1. Fm-3m Cu(100) on Pmc21 AlGaN2(010) [wurtzite (10-10)]: r2SCAN+rVV10 with HSE06 band edges (remark: this method failed a lab check: a barrier's change between two metals on one substrate) electron barrier 2.19 eV, hole barrier 2.20 eV
2. MoSe$_2$ (0001) [P6$_3$/mmc] on WSe$_2$ (0001) [P6$_3$/mmc], lattice match 2: r2SCAN+rVV10 with HSE06 band edges valence offset (film less substrate) -0.235 eV, conduction offset (film less substrate) -0.250 eV [observed: the interface of WSe2 with MoSe2: valence band offset 0.3 eV (WSe2's edge is the higher, approximate value, stacked monolayer heterobilayer)]
3. monolayer phosphorene on VS2: r2SCAN+rVV10 with HSE06 band edges (remark: this method failed a lab check: a barrier's change between two contacts, against spectra) electron barrier 1.29 eV, hole barrier 0.227 eV
4. Ta$_2$Ni (110) [I4/mcm]/SnO$_2$ (101) [P4$_2$/mnm] stack: r2SCAN+rVV10 with HSE06 band edges (remark: this method failed a lab check: a barrier's change between two metals on one substrate) electron barrier -0.370 eV, hole barrier 3.22 eV
5. CaF$_2$ (110) [Fm$\bar{3}$m]/AlGaN$_2$ (100) [Pmc2$_1$] [wurtzite (11-20)] stack: r2SCAN+rVV10 work of separation 1.52 J/m², shortest distance across 1.76 Å, interface dipole -2.22 eV
6. Hf7ZrO16 (I-4m2), (001) surface: r2SCAN surface energy 1.40 J/m²
7. CaF$_2$ (110) [Fm$\bar{3}$m]/Ba$_2$TiO$_4$ (10$\bar{1}$) [P2$_1$/c] stack: r2SCAN+rVV10 work of separation 0.994 J/m², shortest distance across 2.23 Å, interface dipole -0.292 eV
8. Pt (111)/HfO$_2$ (001) (baddeleyite structure): r2SCAN+rVV10 spacing 1.74 Å
9. KCl (100) [Fm$\bar{3}$m] on Ca$_2$PI (0001) [R$\bar{3}$m], lattice match 2: r2SCAN+rVV10 with HSE06 band edges valence offset (film less substrate) -1.85 eV, conduction offset (film less substrate) 2.42 eV
10. Sn$_3$AlNb$_2$Hf$_3$ (P6$_3$/mcm): r2SCAN net moment 0.00 μB per atom
11. GaAsP (P fraction 0.1875)/InAlP (In fraction 0.1875) heterojunction on a (001) In$_{0.1875}$Al$_{0.8125}$P substrate: HSE06 with spin–orbit coupling electron barrier from the first layer into the second -0.354 eV, hole barrier from the first layer into the second 0.970 eV, calculated first layer's gap 1.62 eV, calculated second layer's gap 2.24 eV
12. P63mc BeO(10-10) on Fm-3m SrO(100): r2SCAN+rVV10 with HSE06 band edges valence offset (film less substrate) -1.36 eV, conduction offset (film less substrate) 3.46 eV